{"formula": "SrAsPN4", "sg": "Cc", "case": "on the lattice of CaAsPN4", "xc": "r²SCAN", "wavenumber of the lowest-lying optical phonon at the Brillouin zone centre (negative if imaginary) [cm^-1]": 118.0, "one-third of the trace of the high-frequency dielectric tensor": 4.507, "n_avg (long-wavelength limit, mean over directions)": 2.123}
{"formula": "Al₃PtHf₃Si₂", "sg": "#189", "xc": "PBEsol", "E_f [eV/atom]": -0.75}